First-principles data

Within DFT-PBEsol, tetragonal TiCu₄Te₄ (I-42m, #121) (remark: doubtful) is found to have a hole mass (harmonic mean over directions) of 0.809 m_e. Within DFT-r2SCAN, monoclinic Mg₅SrSe₅S (Cm, #8) is found to have a hole mass (harmonic mean over directions) of 0.479 m_e and an energy of mixing from SrMg5Se6 and SrMg5S6 in the C2/m structure of 6.697 meV/atom.